Calculated properties

At the r2SCAN+U level, rhombohedral YbUO4 [R-3m] shows a heat of formation of -3.62 eV atom⁻¹. According to r2SCAN+rVV10, triclinic C8H9I3O2Te [P-1] has an energy above the hull (EAH) of 213 meV atom⁻¹, an E_coh per atom of 4.30 eV atom⁻¹, a mass density of 3.08 g/cm^3 and a formation energy per atom including spin-orbit coupling of -0.157 eV atom⁻¹. According to r2SCAN meta-GGA, TiCrPd6 [P4/mmm] has a ρλ figure of merit along the worst transport axis of 19.0 ×10⁻¹⁶ Ω m². According to r2SCAN meta-GGA, eta-carbide W6Co6C has an average Bader volume per W atom of 14.7 Å³, an average Bader volume per Co atom of 10.6 Å³ and an average Bader volume per C atom of 9.6 Å³. According to r2SCAN+rVV10, KCdGeAs2 [P-1] has a mean Bader charge on potassium atoms of 0.80 e, a mean Bader charge on cadmium atoms of 0.43 e, a mean Bader charge on germanium atoms of 0.34 e and a mean Bader charge on arsenic atoms of -0.78 e. At the r2SCAN meta-GGA level, triclinic CsK2B4PO10 [P-1] shows an electron effective mass of 0.57 m₀. According to r2SCAN meta-GGA, orthorhombic Ag14AlSn [Amm2] has an average Bader volume per Ag atom of 17.7 Å³, an average Bader volume per Al atom of 13.0 Å³ and an average Bader volume per Sn atom of 20.6 Å³. According to r2SCAN+rVV10, BiAsTe3 [P21/m] has a shear modulus of 14.1 GPa, an elastic modulus (E) of 36.6 GPa, a lateral contraction ratio ν of 0.29, a mass density of 6.74 g/cm^3, a bulk modulus (K) of 28.9 GPa and an elastic anisotropy (universal index) of 0.79. According to r2SCAN meta-GGA, LiLa4CuO8 [Cmmm] has a mass density of 6.85 g/cm^3. At the r2SCAN meta-GGA level, rhombohedral Sc8CO3N4 [R-3m] shows a real part of the dielectric constant at a wavelength of 633 nm of 3.4 and an imaginary dielectric function ε2(633 nm) of 1.6. At the r2SCAN meta-GGA level, tetragonal Ba2Zn3In4Ga [P-4m2] shows a Ga quadrupolar coupling magnitude of 20.5 MHz and a Ga NQR frequency ν_NQR (highest line) of 10.3 MHz. According to r2SCAN+rVV10, orthorhombic FrAcMnSe3 [Cmcm] has a heat of formation of -1.68 eV atom⁻¹. At the r2SCAN meta-GGA level, monoclinic Y2Ag3SnSe6 [C2/m] shows a ratio of absorption cross-section to particle volume for a small sphere suspended in water at wavelengths of 400 to 700 nm of 5.8 μm²/μm³ and a ratio of absorption cross-section to particle volume for a small sphere suspended in water at wavelengths of 700 to 1350 nm of 4.5 μm²/μm³. According to r2SCAN meta-GGA, hexagonal ordered Ta1.5Nb0.5S3 [P6_322] has a B0 of 109 GPa. At the r2SCAN meta-GGA level, orthorhombic TiW4B6 [Cmmm] shows an unscreened free-carrier plasma energy ħω_p of 5.49 eV, a minimum Drude plasma frequency over polarization directions of 4.68 eV, a plasmonic quality factor −ε1/ε2 at 633 nm of 0.41, a solar absorptivity of the opaque material of 34 %, a visible transmittance T_vis at a film thickness of 10 nm of 22 % and a width of the energy range where the principal components of Re ε differ in sign of 0.00 eV. According to r2SCAN+U, orthorhombic ordered Ba0.5Sr3.5MnTi3O12 [Amm2] has a 5p orbital population per Ba atom (occupied states) of 5.9, a barium 5p band centre (filled states only, valence band top at zero) of -10.10 eV, a 3d orbital population per Mn atom (occupied states) of 4.8, a manganese 3d band centre (filled states only, valence band top at zero) of -4.21 eV, a 3d orbital population per Ti atom (occupied states) of 1.9 and a titanium 3d band centre (filled states only, valence band top at zero) of -3.38 eV. According to r2SCAN meta-GGA, tetragonal AcBeGaO4 [I-4] has a valence-band separation Ev1 − Ev2 of 0.00 eV. According to r2SCAN+rVV10, monoclinic KCuPuSeS2 [P2_1/m] has a local magnetic moment on Cu of -0.07 μB, a local magnetic moment on Pu of 4.21 μB and a local magnetic moment on Se of -0.07 μB. According to r2SCAN meta-GGA, orthorhombic Mg5Pt [Cmcm] has a heat of formation of -0.33 eV atom⁻¹. At the r2SCAN shifted to the HSE06 gap level, CsDy2Cu3S5 [Cmcm] shows an a-axis refractive index at 589 nm of 2.77, a nb(589 nm) of 2.78 and a nc(589 nm) of 2.86. At the r2SCAN+rVV10 level, tetragonal LaPdBi2 [I4/mmm] shows a ρλ figure of merit along the worst transport axis of 31.3 ×10⁻¹⁶ Ω m². According to r2SCAN meta-GGA, orthorhombic Nb4RhC2 [Cmcm] has a real part of the dielectric constant at a wavelength of 633 nm of -1.7 and an imaginary dielectric function ε2(633 nm) of 23. According to r2SCAN+U, triclinic InCr(BF4)F2 [P1] has a ∂Eg/∂p of -151 meV/GPa, a theoretical hydrostatic deformation potential of the gap (dE_g/dlnV) of 2.00 eV, a theoretical direct-gap volume deformation potential aV of 2.48 eV, a logarithmic derivative of the magnetic moment with respect to volume of 0.01 and a bulk modulus (K) of 13.3 GPa. At the r2SCAN+U level, monoclinic Ti3O(PO4)3 [P2_1/m] shows a magnetic moment of 0.00 μ_B/atom.